Q: What does r2SCAN+U give for TaMnCa2O6 [P-1]?
A: The elastic stiffness constant C24 is -2.6 GPa, the elastic stiffness constant C25 is -0.4 GPa, the elastic stiffness constant C26 is -25.5 GPa, the elastic stiffness constant C34 is -8.9 GPa, the elastic stiffness constant C35 is -3.9 GPa and the elastic stiffness constant C36 is -6.1 GPa.

Q: What does r2SCAN+rVV10 give for WVTe4 [Cm]?
A: The elastic stiffness constant C46 is -16.4 GPa.